First-principles data

CdIn4Sb4S (space group R3m), share: 35; HSE06 with 35% exact exchange; band gap by HSE06 with 35% exact exchange 0.57 eV